DFT results

Ta substituting for Al at the Σ5 (310)[001] symmetric tilt grain boundary in CsCl-type RhAl, one solute atom per 0.84 nm² by r²SCAN (remark: not checked against measurements) → energy of the solute at its most stable segregation site minus that on a substitutional site in bulk RhAl -1.06 eV